Compound & Case & Functional & Remark & Result \\
\hline
CH3(ads) on TiSi(210) (Si-term., b < c < a) & - & detailed balance with unit sticking on rev-vdW-DF2 & this method missed its lab check on binding energies & log10 of the desorption rate constant in s⁻¹ (200 °C) -4.0; log10 of the desorption rate constant in s⁻¹ (300 °C) -0.4; log10 of the desorption rate constant in s⁻¹ (400 °C) 2.1 \\
gaseous BiS⁻ & triplet, anion of: bismuth monosulfide & r2SCAN-D4//ωB97X-D3(BJ) & the singlet is spin-contaminated, so the true gap is probably about twice this & electronic energy of the singlet relative to the triplet 0.21 eV \\
an O vacancy in amorphous In-Ga-Zn oxide (In:Ga:Zn = 1:3:6) & 154-atom sample no. 1 & HISS & a learned potential made the glass; not checked against measurements & long-range migration barrier from the deepest site (charge +2) 2.16 eV \\
zincblende AlSb & Sn substitutional on Al (SnAl), charge +1, no free-carrier scattering, 1e20 defects/cm³ & r2SCAN + T-matrix and Boltzmann transport & this method missed its lab check on dopants that give free carriers & mean phonon-defect scattering rate from the mass change alone (0.5 THz) 0.042 ns⁻¹; mean phonon-defect scattering rate from the mass change alone (1 THz) 1.1 ns⁻¹; mean phonon-defect scattering rate from the mass change alone (1.5 THz) 25 ns⁻¹; mean phonon-defect scattering rate from the mass change alone (2 THz) 34 ns⁻¹; mean phonon-defect scattering rate from the mass change alone (3 THz) 17 ns⁻¹ \\